Calculated properties

tetragonal Mg2GeZnS4 (P4mm) | PET-OMAD-S (machine-learned potential) | cell volume per atom: 17.4 Å^3/atom
tetragonal Ba2TiSnO6 (P4/mmm) | PBEsol | cell volume per atom: 13.4 Å^3/atom
rock-salt MgSe (Fm-3m), +1.5% uniaxial strain along [110] | r²SCAN | ε(0): 17.9
orthorhombic Zr3BiN (Cmcm) | PBE | density: 8.597 g cm⁻³ | average nearest-neighbor distance: 2.439 Å | lattice constant a: 3.541 Å | lattice constant b: 12.28 Å | c: 8.827 Å | mean distance d_avg of the 8 nearest atoms from the Bi site: 3.048 Å